FeCo3 intermetallic (Fm-3m, No. 225) by r2SCAN meta-GGA => G-modulus 103 GPa, Young's modulus 264 GPa, Poisson ratio 0.28, ρ_calc 8.64 g cm⁻³, bulk modulus −V(∂P/∂V) 204 GPa, elastic anisotropy index Aᵁ 1.0
La6YMg5 intermetallic (Cmmm, No. 65) by r2SCAN meta-GGA => G-modulus 18.2 GPa, Young's modulus 46.3 GPa, Poisson ratio 0.27, ρ_calc 4.49 g cm⁻³, bulk modulus −V(∂P/∂V) 33.4 GPa, elastic anisotropy index Aᵁ 3.0
calcium vanadium oxide (CaV2O4) (P21/m, No. 11) by r2SCAN+U => G-modulus 66.6 GPa, Young's modulus 171 GPa, Poisson ratio 0.28, ρ_calc 4.08 g cm⁻³, bulk modulus −V(∂P/∂V) 132 GPa, elastic anisotropy index Aᵁ 0.83
C5H6N4 (P-1, No. 2) by r2SCAN+rVV10 => G-modulus 8.0 GPa, Young's modulus 20.5 GPa, Poisson ratio 0.28, ρ_calc 1.51 g cm⁻³, bulk modulus −V(∂P/∂V) 14.3 GPa, elastic anisotropy index Aᵁ 5.1
Nb6ZnIn intermetallic (Cmmm, No. 65) by r2SCAN meta-GGA => G-modulus 60.1 GPa, Young's modulus 161 GPa, Poisson ratio 0.34, ρ_calc 8.58 g cm⁻³, bulk modulus −V(∂P/∂V) 164 GPa, elastic anisotropy index Aᵁ 1.4
CuAs2Se (P3m1, No. 156) by r2SCAN+rVV10 => G-modulus 25.9 GPa, Young's modulus 66.9 GPa, Poisson ratio 0.29, ρ_calc 5.81 g cm⁻³, bulk modulus −V(∂P/∂V) 51.7 GPa, elastic anisotropy index Aᵁ 0.69
Y2PtAuAl4 intermetallic (Amm2, No. 38) by r2SCAN meta-GGA => G-modulus 65.9 GPa, Young's modulus 164 GPa, Poisson ratio 0.24, ρ_calc 7.37 g cm⁻³, bulk modulus −V(∂P/∂V) 103 GPa, elastic anisotropy index Aᵁ 0.52
lithium magnesium alanate (P21/c, No. 14) by r2SCAN meta-GGA => G-modulus 10.1 GPa, Young's modulus 23.6 GPa, Poisson ratio 0.16, ρ_calc 0.99 g cm⁻³, bulk modulus −V(∂P/∂V) 10.7 GPa, elastic anisotropy index Aᵁ 0.44
TiNbSi2Sb2 (P4mm, No. 99) by r2SCAN meta-GGA => G-modulus 103 GPa, Young's modulus 243 GPa, Poisson ratio 0.18, ρ_calc 6.74 g cm⁻³, bulk modulus −V(∂P/∂V) 129 GPa, elastic anisotropy index Aᵁ 0.16
VCr4Ga intermetallic (C2/m, No. 12) by r2SCAN meta-GGA => G-modulus 96.3 GPa, Young's modulus 224 GPa, Poisson ratio 0.16, ρ_calc 6.79 g cm⁻³, bulk modulus −V(∂P/∂V) 110 GPa, elastic anisotropy index Aᵁ 0.05
BaGaAlSe4 (P4/nbm) by r2SCAN+rVV10 => G-modulus 18.8 GPa, Young's modulus 47.2 GPa, Poisson ratio 0.26, ρ_calc 4.56 g cm⁻³, bulk modulus −V(∂P/∂V) 31.9 GPa, elastic anisotropy index Aᵁ 0.33
NiZn2Ga intermetallic (P63/mmc, No. 194) by r2SCAN meta-GGA => G-modulus 58.9 GPa, Young's modulus 152 GPa, Poisson ratio 0.29, ρ_calc 7.85 g cm⁻³, bulk modulus −V(∂P/∂V) 123 GPa, elastic anisotropy index Aᵁ 0.11
CoRh8 intermetallic (I4/mmm, No. 139) by r2SCAN meta-GGA => G-modulus 146 GPa, Young's modulus 371 GPa, Poisson ratio 0.27, ρ_calc 12.1 g cm⁻³, bulk modulus −V(∂P/∂V) 267 GPa, elastic anisotropy index Aᵁ 0.38
TiNi12 intermetallic (I4/mmm, No. 139) by r2SCAN meta-GGA => G-modulus 76.6 GPa, Young's modulus 204 GPa, Poisson ratio 0.33, ρ_calc 8.57 g cm⁻³, bulk modulus −V(∂P/∂V) 205 GPa, elastic anisotropy index Aᵁ 0.28
yttrium ruthenium iridium phosphide (YRuIrP2) (I-4m2, No. 119) by r2SCAN meta-GGA => G-modulus 104 GPa, Young's modulus 264 GPa, Poisson ratio 0.27, ρ_calc 9.52 g cm⁻³, bulk modulus −V(∂P/∂V) 190 GPa, elastic anisotropy index Aᵁ 0.24
Y4SbTeSe2 (P2/m, No. 10) by r2SCAN+rVV10 => G-modulus 41.4 GPa, Young's modulus 105 GPa, Poisson ratio 0.27, ρ_calc 6.01 g cm⁻³, bulk modulus −V(∂P/∂V) 75.1 GPa, elastic anisotropy index Aᵁ 1.9